crystal; space group; case; method; energy relative to the unstrained structure [meV/atom]; average in-plane stress (tensile positive) [GPa]
Se; P3_121, #152; biaxially strained by +3% in the (0001) plane; r²SCAN+D3(BJ); 1.255; 0.527